Task: estimate the PBEsol on HSE06 geometries result for an O vacancy with added 2 H (charge 0; 1.0 Å into the amorphous SiO2 from the interface at the Si face (0001) of 4H-SiC; nearest its centre are H at 0.9 Å, H at 1.0 Å and Si at 1.7 Å) in a stack of SiO2/4H-SiC (polar faces) (remark: atoms' shifts narrowly missed their lab check; one small model of the interface).
Answer: initial-state Si 2p binding energy shift due to the defect, for a single atom 1.7 Å from the defect centre -0.65 eV, initial-state Si 2p binding energy shift due to the defect, for a single atom 1.8 Å from the defect centre -0.61 eV, initial-state O 1s binding energy shift due to the defect, for a single atom 2.3 Å from the defect centre -0.03 eV, initial-state O 1s binding energy shift due to the defect, for a single atom 2.5 Å from the defect centre 0.05 eV, initial-state C 1s binding energy shift due to the defect, for a single atom 2.7 Å from the defect centre 0.27 eV and initial-state C 1s binding energy shift due to the defect, for a single atom 2.8 Å from the defect centre 0.15 eV

Q: What does PBEsol on HSE06 geometries give for a Si vacancy with added H (charge 0; spin moment 1 μB; 3.0 Å into the Si from the interface; nearest its centre are H at 0.6 Å, Si at 1.8 Å and Si at 2.1 Å) in a stack of SiO2 on Si(001) (model 3) (remark: atoms' shifts narrowly missed their lab check; one small model of the interface; atoms move off their sites)?
A: The defect-induced initial-state Si 2p binding-energy shift for one atom 3.6 Å from the defect center (lower-valued of 2 site types at that distance) is 0.00 eV, the initial-state Si 2p core-electron binding energy shift (ΔCEBE) induced by the defect on one atom lying 3.6 Å from its centre, the higher in value of 2 classes at that radius is 0.11 eV, the defect-induced initial-state Si 2p binding-energy shift for one atom 3.7 Å from the defect center (lower-valued of 2 site types at that distance) is -0.11 eV, the initial-state Si 2p core-electron binding energy shift (ΔCEBE) induced by the defect on one atom lying 3.7 Å from its centre, the higher in value of 2 classes at that radius is 0.25 eV, the initial-state Si 2p binding energy shift due to the defect, for a single atom 3.8 Å from the defect centre is 0.08 eV and the defect-induced initial-state Si 2p binding-energy shift for one atom 3.9 Å from the defect center (lower-valued of 2 site types at that distance) is -0.05 eV.